Simulation summary

crystal, symmetry, system, functional, remark, result
Ga2STe2, Imm2, -1.5% biaxial strain in the (100) plane, r2SCAN, -, strain energy per atom 3.511 meV per atom; mean biaxial stress (tension positive) -1.210 GPa
stannite Cu2HgSnSe4, I-42m, +2% biaxial strain in the (001) plane, r2SCAN, -, strain energy per atom 3.405 meV per atom; mean biaxial stress (tension positive) 1.134 GPa
Al5IrNi3Ru, P4mm, biaxially strained by +1% in the (001) plane, r2SCAN, doubtful, strain energy per atom 1.729 meV per atom
CoMoRu3Ti3, P4mm, "(100) plane strained biaxially by +3%, remaining dimensions unchanged", HSEsol, doubtful, strain energy per atom 42.65 meV per atom; mean biaxial stress (tension positive) 15.31 GPa
IrCu4Ag, P3m1, +3% uniaxial strain along [11-20], SevenNet-l3i5 (machine-learned potential), -, strain energy per atom 4.563 meV per atom; uniaxial tensile stress (negative in compression) 3.357 GPa
ordered Ga0.75Al0.125In0.125As0.875Sb0.125, Cm, "uniaxial strain ∥ [001]: -1.5%, transverse dimensions constant", PET-OMat-S (machine-learned potential), -, strain energy per atom 1.847 meV per atom; uniaxial tensile stress (negative in compression) -1.596 GPa
ordered KSn2Se0.5S3.5, P1, biaxially strained by +1% in the (010) plane, PET-OMAD-S (machine-learned potential), -, strain energy per atom 0.775 meV per atom; mean biaxial stress (tension positive) 0.414 GPa
ScV2, P6/mmm, +2% biaxial strain in the (0001) plane, r2SCAN, doubtful, strain energy per atom 10.14 meV per atom
MnNi3Sc2, Cmmm, under uniaxial strain of +1.6% in the [001] direction, MACE-MPA-0 (machine-learned potential), -, strain energy per atom 0.957 meV per atom; uniaxial tensile stress (negative in compression) 1.325 GPa
Al2InSb3, Imm2, "[010], [100] shear strain component = +0.75%", LDA, -, strain energy per atom 0.105 meV per atom; shear stress τ 0.150 GPa
hawleyite (CdS), -, "[110], [001] shear strain component = +1.5%", PET-OMAD-S (machine-learned potential), -, strain energy per atom 0.440 meV per atom; shear stress τ 0.377 GPa
Ge2SnTe4, C2/m, "(001) plane strained biaxially by -2.4%, remaining dimensions unchanged", r2SCAN, doubtful, strain energy per atom 10.43 meV per atom
Cr2B, Fddd, "+4.5% uniaxial strain along [100], other dimensions held", PET-MAD-S 1.6 (machine-learned potential), -, strain energy per atom 25.13 meV per atom; uniaxial tensile stress (negative in compression) 18.62 GPa
CFe2SnW, P4/mmm, biaxially strained by -2% in the (001) plane, PET-OMat-S (machine-learned potential), -, strain energy per atom 11.49 meV per atom; mean biaxial stress (tension positive) -7.023 GPa
AgBiCuF8, Cm, under uniaxial strain of -0.75% in the [100] direction, SevenNet-l3i5 (machine-learned potential), -, strain energy per atom 0.055 meV per atom; uniaxial tensile stress (negative in compression) -0.141 GPa
AuK3Na2O2Te, P-4m2, biaxially strained by -1% in the (001) plane, MACE-MPA-0 (machine-learned potential), -, strain energy per atom 0.882 meV per atom; mean biaxial stress (tension positive) -0.523 GPa
AlCuSSe, I212121, biaxially strained by +2% in the (010) plane, PBEsol, doubtful: it relaxed to a cell whose proportions differ from the given one's by over 8%, strain energy per atom 4.279 meV per atom; mean biaxial stress (tension positive) 1.752 GPa
VReFe4, F-43m, +2% biaxial strain in the (001) plane, vdW-DF2, doubtful, strain energy per atom 7.411 meV per atom; mean biaxial stress (tension positive) 4.682 GPa
Sb3S3O2, I4/mmm, -3% biaxial strain in the (001) plane, SevenNet-0+D3(BJ) (machine-learned potential), -, strain energy per atom 17.25 meV per atom; mean biaxial stress (tension positive) -4.818 GPa
CaIrO3-type MgO3Si, -, under uniaxial strain of +2.4% in the [100] direction, CHGNet 0.3.0 (machine-learned potential), -, strain energy per atom 5.292 meV per atom; uniaxial tensile stress (negative in compression) 8.814 GPa
SrMg6Al2, P4/mmm, "+1.5% biaxial strain in the (001) plane, other dimensions held", vdW-DF-cx, -, strain energy per atom 2.710 meV per atom; mean biaxial stress (tension positive) 1.157 GPa
CaCdPH, P63mc, +2% biaxial strain in the (0001) plane, r2SCAN, -, strain energy per atom 5.318 meV per atom; mean biaxial stress (tension positive) 2.249 GPa
B4Mn, Pnnm, under uniaxial strain of +0.75% in the [001] direction, MACE-MPA-0 (machine-learned potential), -, strain energy per atom 0.372 meV per atom; uniaxial tensile stress (negative in compression) 2.171 GPa
B20 GeRu, P213, under uniaxial strain of +0.75% in the [001] direction, r2SCAN, -, strain energy per atom 0.334 meV per atom; uniaxial tensile stress (negative in compression) 1.072 GPa